Computed values

Formula, Space group, System, Functional, Result
Cr5CoGa2, P4/mmm, -, r²SCAN, bulk modulus 87 GPa
Zr2TaBC2, C2/m, -, r²SCAN, volume 13 Å³ per atom
TiFe3As4, Pm, "double counting: fixed, bands: r2scan, kelvin: 600", r²SCAN+DMFT at 600 K with a fixed double counting, "magnetic ions' share of the states at the poorer edge of the gap by DMFT, taken as 0 if there is no gap or a wide band sets it 0.00 %"
IrAu₃OF₄, P1, -, r²SCAN, density 10.93 g/cm³; energy above competing phases 36 meV/atom; cohesive energy 3.57 eV/atom; states at Fermi level 0.35 per eV per atom
Tc₂Nb₂Cu₃O₁₂, Pn-3, -, r²SCAN+U, largest atomic moment 1.56 μB; magnetisation 0.17 T; lead of parallel spins over the best other order -163.9 meV per magnetic atom
GaSiAsO₅, P2₁/c, -, r²SCAN+rVV10, net magnetic moment 0.0 μB per atom
Zr₃O (0001) surface, R-3, -, r²SCAN, surface energy 1.6 J/m²
Hf3ZrCrFeAl6, Pm, -, r²SCAN, bulk modulus 125 GPa
Ni₂Cu₃AgGe₂S₈, P2, -, r²SCAN, lead of parallel spins over the best other order -24 meV per magnetic atom
CuPd₄V₂, Immm, -, r²SCAN, density 9.95 g/cm³; energy above competing phases 6 meV/atom; cohesive energy 4.50 eV/atom; states at Fermi level 0.54 per eV per atom
NiAs2S4, P21/m, -, r²SCAN+rVV10, formation energy -0.3 eV per atom
Ti₂FeCoLa₄Ge₂N₆, P-4m2, -, r²SCAN, formation energy -1.4 eV per atom